DFT results

cubic double perovskite TaBiBa2O6, at 5 GPa
functional: GGA-PBEsol
hole effective mass (harmonic mean over directions): 0.346 m_e

AlO [Imm2], -3% biaxial strain parallel to (010)
functional: TASK
remark: doubtful
hole effective mass (harmonic mean over directions): 1.014 m_e

AlH3 [R-3c]
functional: LDA
hole effective mass (harmonic mean over directions): 1.346 m_e

AlCdSbS [R3m]
functional: TASK
hole effective mass (harmonic mean over directions): 0.266 m_e

TlLi2BiCl6 [R-3], at 2 GPa
functional: r²SCAN
hole effective mass (harmonic mean over directions): 0.666 m_e

GaBN2 [P3m1]
functional: MVS
hole effective mass (harmonic mean over directions): 0.698 m_e

Hg6TeS3Se2, sheet, +2.4% biaxial strain in its plane
functional: LDA
hole effective mass (harmonic mean over directions): 0.258 m_e

Al2Ga3InN6 [R3], -3% biaxial strain in (11-20), no Poisson relaxation
functional: r²SCAN
hole effective mass (harmonic mean over directions): 0.653 m_e
E_strained − E_unstrained: 32.11 meV atom⁻¹
direction-averaged in-plane stress σip (positive for tension): -15.19 GPa

Tl2O [R-3m], +1.5% [11-20] uniaxial strain, lateral dimensions fixed
functional: rev-vdW-DF2
hole effective mass (harmonic mean over directions): 0.171 m_e
E_strained − E_unstrained: 0.563 meV atom⁻¹
σ (uniaxial, tension positive): 0.744 GPa

PbS2O8 [C2/m]
functional: rev-vdW-DF2
remark: doubtful
hole effective mass (harmonic mean over directions): 4.980 m_e

SnMgSeTe [P63mc]
functional: r²SCAN+rVV10
hole effective mass (harmonic mean over directions): 0.457 m_e

ThCs2Cl6 [Fm-3m]
functional: r²SCAN
remark: doubtful
hole effective mass (harmonic mean over directions): 2.535 m_e

Pb5STe4 [R-3m], +0.75% biaxial strain in the (11-20) plane
functional: r²SCAN
hole effective mass (harmonic mean over directions): 0.145 m_e
E_strained − E_unstrained: 0.926 meV atom⁻¹
direction-averaged in-plane stress σip (positive for tension): 0.613 GPa

HfZr2SiO8 [Immm]
functional: TASK
hole effective mass (harmonic mean over directions): 1.926 m_e

Al2Ga4AsSb5 [C2]
functional: GGA-PBEsol
hole effective mass (harmonic mean over directions): 0.084 m_e

In3Al4P4As3 [R3m], at 4.5 GPa
functional: GGA-PBEsol
hole effective mass (harmonic mean over directions): 0.235 m_e

Cu2P2O7 [P21/c]
functional: r²SCAN
remark: doubtful
hole effective mass (harmonic mean over directions): 2.983 m_e

Ca2SiSe4 [P21/m]
functional: GGA-PBEsol
hole effective mass (harmonic mean over directions): 0.463 m_e

Co7K4O16 [P21]
functional: HSE
remark: doubtful: the cell isn't fully relaxed
hole effective mass (harmonic mean over directions): 5.826 m_e
highest spin moment of any atom: 2.938 μ_B

Mg4GeTeSe4 [I4/m]
functional: N12
hole effective mass (harmonic mean over directions): 0.134 m_e

AlCrLu2O6 [P4/mmm]
functional: mTASK
remark: not the ground state
hole effective mass (harmonic mean over directions): 1.582 m_e
highest spin moment of any atom: 2.905 μ_B

C16H12O2Se9 [P-1], cell parameters taken from C16H12O2S9
functional: rVV10
hole effective mass (harmonic mean over directions): 1.712 m_e

AlGa2N2P [Imm2]
functional: GAM
hole effective mass (harmonic mean over directions): 0.521 m_e
Hill-averaged shear modulus GH: 81.51 GPa
Hill-averaged Young's modulus: 198.9 GPa
median optical transition energy: 5.822 eV
VRH Poisson's ratio: 0.220

BaLi2SiO4 [I-42m], cell parameters taken from Li2BaGeO4
functional: GGA-PBEsol
hole effective mass (harmonic mean over directions): 1.301 m_e
Hill-averaged shear modulus GH: 31.42 GPa
Hill-averaged Young's modulus: 82.18 GPa
second-order elastic constant C11: 116.3 GPa
second-order elastic constant C12: 62.76 GPa